We ran r²SCAN+U on thallium plutonium oxide (Tl$_5$Pu$_3$O$_{12}$) (P-62m) and found that its nearest-neighbour Pu–O distance is 1.86 Å and its nearest-neighbour Tl–O distance is 2.81 Å.
We ran r²SCAN on Mn2GaSe4 (Fd-3m) and found that its nearest-neighbour Ga–Se distance is 2.44 Å and its nearest-neighbour Mn–Se distance is 2.63 Å.
We ran r²SCAN+rVV10 on IrAsTe4 (P2/m) and found that its nearest-neighbour Ir–Te distance is 2.64 Å and its nearest-neighbour As–Te distance is 2.84 Å.
We ran r²SCAN+rVV10 on calcium yttrium oxide (CaY$_2$O$_2$) (I4/mmm) and found that its nearest-neighbour Y–O distance is 2.22 Å and its d$_{NN}$(Ca–Ca) is 3.90 Å.
We ran r²SCAN+rVV10 on C$_3$H$_3$N$_3$S$_3$ (P-1) and found that its nearest-neighbour H–N distance is 1.02 Å, its nearest-neighbour C–N distance is 1.35 Å and its nearest-neighbour C–S distance is 1.64 Å.
We ran r²SCAN on Mn2Ni9Pd (P4/mmm) and found that its nearest-neighbour Mn–Ni distance is 2.50 Å, its d$_{NN}$(Ni–Ni) is 2.50 Å and its nearest-neighbour Ni–Pd distance is 2.52 Å.
When beryllium telluride (P-3m1) is calculated with r²SCAN+rVV10, the nearest-neighbour Be–Te distance is 2.45 Å.
When sodium barium plutonium oxide (NaBa$_2$PuO$_6$) (Fm-3m) is calculated with r²SCAN+U, the nearest-neighbour Pu–O distance is 1.99 Å, the nearest-neighbour Na–O distance is 2.27 Å and the nearest-neighbour Ba–O distance is 3.02 Å.
When potassium manganese rhenium oxide (K$_3$MnRe$_2$O$_9$) (P-3m1) is calculated with r²SCAN+U, the nearest-neighbour Re–O distance is 1.82 Å, the nearest-neighbour Mn–O distance is 2.14 Å and the nearest-neighbour K–O distance is 2.76 Å.
We ran r²SCAN on V3MoCr2 (P4/mmm) and found that its nearest-neighbour V–Cr distance is 2.56 Å and its nearest-neighbour V–Mo distance is 2.62 Å.
We ran r²SCAN on the Hf-Pd-Au compound HfPd$_{12}$Au$_6$ (R-3) and found that its d$_{NN}$(Pd–Pd) is 2.77 Å, its nearest-neighbour Hf–Pd distance is 2.79 Å and its nearest-neighbour Pd–Au distance is 2.80 Å.
We ran r²SCAN+rVV10 on C$_{13}$H$_{18}$BrNO (P2$_1$) and found that its nearest-neighbour H–O distance is 0.99 Å, its nearest-neighbour C–H distance is 1.08 Å, its d$_{NN}$(C–C) is 1.38 Å, its nearest-neighbour C–N distance is 1.47 Å and its nearest-neighbour C–Br distance is 1.90 Å.
When NbRh (Pmma) is calculated with r²SCAN, the nearest-neighbour Nb–Rh distance is 2.74 Å.
When HfTi2Zn3 (P-3m1) is calculated with r²SCAN, the nearest-neighbour Ti–Zn distance is 2.70 Å and the nearest-neighbour Hf–Zn distance is 2.76 Å.
When Pt5Sb (Cmmm) is calculated with r²SCAN, the d$_{NN}$(Pt–Pt) is 2.78 Å and the nearest-neighbour Pt–Sb distance is 2.79 Å.
When the Ru-Pt-Al compound RuPt$_2$Al$_4$ (R-3m) is calculated with r²SCAN, the nearest-neighbour Pt–Al distance is 2.52 Å and the nearest-neighbour Ru–Al distance is 2.60 Å.